First-principles data

| compound | method | remark | reaction threshold energy from thermochemistry at 0 K [eV] |
|---|---|---|---|
| gas-phase dissociative ionization e⁻ + AlPhCl → AlPh + Cl⁺ + 2 e⁻ | PBE0-D3(BJ)//ωB97X-D3(BJ) | not checked against measurements | 16.69 |
| O-loss channel forming W(O)H₂⁻ in DEA to gaseous WO₂H₂ | CCSD(T)//ωB97X-D3(BJ) | not checked against measurements; some of this molecule's thresholds have a large triples correction; a ground state's spin is unsure | 6.13 |